formula, symmetry, theory, result
Hf3 N4 Sc1, Pm-3m, r2SCAN, "signed spin polarisation of the current (majority +, minority −) 0.00 %; minimum plasma frequency over all directions 8.03 eV; largest principal plasma frequency 8.03 eV; ρλ figure of merit 8.3 10⁻¹⁶ Ω m²; best-axis ρλ product 8.3 10⁻¹⁶ Ω m²; worst-axis ρλ product 8.3 10⁻¹⁶ Ω m²"
C3 Mo2 Zr2 (001) surface, C2/m, r2SCAN, surface energy 2.3 J/m2
Cu3 Li1, Pm-3m, "r²SCAN, at 300 K with vibrations", r2SCAN volume at room temperature including vibrational effects 11.76 Å3/atom
Ca1 N5 O1 Ta3 (110) surface, Iba2, r2SCAN, surface energy 1.5 J/m2
Ge2 O6 Sn1, P4₂/mnm, r2SCAN, calculated direct gap Eg^dir 2.05 eV
N4 Re1 Ti6, I4/mmm, PBEsol, ΔEf -1.5 eV/atom
boron monosulfide (BS), C2/m, r2SCAN, shear modulus 49 GPa; E 118 GPa
Ga2 Lu1 Pt2, P-3m1, r2SCAN, volume per atom 19 Å3/atom